According to r²SCAN, the B$_4$PAsSb$_2$(11-20) surface (#160) (7.0 Å slab) has a surface formation energy of 1.22 J/m². At the HSE06 level, the CaPd$_2$SiP(100) surface (#107) (8.2 Å slab) (remark: doubtful: it includes the strain energy of another functional's geometry) shows a surface formation energy of 1.14 J/m². At the EAM (force field) level, the (001) surface plane of AuAg$_3$ intermetallic (#63) (9.4 Å slab) shows a surface formation energy of 0.93 J/m². According to r²SCAN+rVV10, the (11-20) surface plane of NiCu$_4$Al$_2$ intermetallic (#160) (6.6 Å slab) has a surface formation energy of 1.77 J/m². At the HISS+SOC level, the (010) surface of Ca2ScSbO6 (P21/c) (5.6 Å film) (remark: doubtful: it includes the strain energy of another functional's geometry) shows a surface formation energy of 1.42 J/m². According to MACE-MPA-0 (machine-learned potential), the SrAlSiH(11-20) surface (#156) (16.8 Å slab) has a surface formation energy of 0.94 J/m². At the HSE06 level, the (010) surface plane of Ba$_3$Pd$_2$Ga$_2$ intermetallic (#71) (9.8 Å slab) (remark: doubtful: it includes the strain energy of another functional's geometry) shows a surface formation energy of 0.58 J/m². According to HSE06, the (11-20) surface of MgCdSeTe (R3m) (8.8 Å film) has a surface formation energy of 0.29 J/m². At the PET-OMAD-S (machine-learned potential) level, the (001) surface plane of CdAs$_2$ (cadmium arsenide) (#92) (20.6 Å slab) shows a surface formation energy of 0.32 J/m². According to r²SCAN+SOC, the (110) surface plane of MgZrRhIn intermetallic (#216) (4.6 Å slab) has a surface formation energy of 1.37 J/m². At the PBEsol level, the (311) surface plane of PtAg$_3$ intermetallic (#221) (6.0 Å slab) shows a surface formation energy of 1.47 J/m². At the HISS+SOC level, the (10-10) surface plane of Sc$_3$Pd$_2$Zn$_3$ intermetallic (#189) (6.0 Å slab) (remark: doubtful: it includes the strain energy of another functional's geometry) shows a surface formation energy of 1.58 J/m². At the HSE06 level, the (010) surface plane of Cu$_2$I$_3$ (copper iodide) (#9) (6.1 Å slab) (remark: doubtful: it includes the strain energy of another functional's geometry) shows a surface formation energy of 0.11 J/m². At the HSE06 level, the V-phase Sc$_2$AlSi$_2$(100) surface (9.8 Å slab) (remark: doubtful: it includes the strain energy of another functional's geometry) shows a surface formation energy of 1.56 J/m². According to PBEsol, the Rb$_2$SiH$_5$F(100) surface (#107) (11.4 Å slab) has a surface formation energy of 0.20 J/m². According to PBEsol, the (11-20) surface plane of MgYbGa$_4$ intermetallic (#187) (10.9 Å slab) has a surface formation energy of 1.07 J/m². According to r²SCAN, the (10-10) surface of YAuSi (P-62m) (6.0 Å film) has a surface formation energy of 1.62 J/m². According to optPBE-vdW, the (110) surface plane of LaTa$_2$Fe$_3$ intermetallic (#123) (4.3 Å slab) (remark: doubtful: it includes the strain energy of another functional's geometry) has a surface formation energy of 1.64 J/m². At the LDA level, the MgCdSSe(010) surface (#6) (14.6 Å slab) (remark: doubtful: it includes the strain energy of another functional's geometry) shows a surface formation energy of 0.55 J/m². According to r²SCAN+SOC, the (100) surface plane of IrB (iridium boride) (#129) (17.1 Å slab) has a surface formation energy of 2.42 J/m². At the PBEsol level, the (001) surface plane of Cs$_2$PaF$_7$ (cesium protactinium fluoride) (#15) (13.9 Å slab) shows a surface formation energy of 0.14 J/m². According to PBEsol, the (110) surface plane of CrRh$_4$ intermetallic (#87) (8.4 Å slab) has a surface formation energy of 3.07 J/m². According to LDA, the (100) surface plane of PdAg$_8$ intermetallic (#139) (8.6 Å slab) (remark: doubtful: it includes the strain energy of another functional's geometry) has a surface formation energy of 1.59 J/m². According to PET-OMat-S (machine-learned potential), the monoclinic ScOF(010) surface (5.1 Å slab) has a surface formation energy of 1.80 J/m². According to PET-MAD-S 1.6 (machine-learned potential), the (100) surface plane of Ti$_2$Si (titanium silicide) (#140) (6.1 Å slab) has a surface formation energy of 2.87 J/m². At the PET-OMat-S (machine-learned potential) level, the (11-20) surface plane of CoPtNi$_5$ intermetallic (#160) (3.8 Å slab) shows a surface formation energy of 2.22 J/m². According to HSE06, the (110) surface of Sr4Ca3 (I4/mmm) (9.7 Å film) (remark: doubtful: it includes the strain energy of another functional's geometry) has a surface formation energy of 0.39 J/m². At the r²SCAN+rVV10+SOC level, the (10-11) surface plane of CaSnO$_3$ (calcium tin oxide) (#148) (13.6 Å slab) shows a surface formation energy of 1.64 J/m². According to HSE06, the AuAsTe(010) surface (#8) (8.0 Å slab) (remark: doubtful: it includes the strain energy of another functional's geometry) has a surface formation energy of 0.64 J/m². At the MACE-MPA-0 (machine-learned potential) level, the (11-20) surface plane of RuO$_3$ (ruthenium oxide) (#182) (9.4 Å slab) shows a surface formation energy of 0.00 J/m². According to HSE06, the (11-20) surface plane of SrCu$_2$Sn intermetallic (#194) (8.8 Å slab) (remark: doubtful: it includes the strain energy of another functional's geometry) has a surface formation energy of 0.86 J/m². At the MACE-MPA-0 (machine-learned potential) level, the (110) surface plane of Nb$_2$FePd intermetallic (#123) (6.0 Å slab) shows a surface formation energy of 1.97 J/m².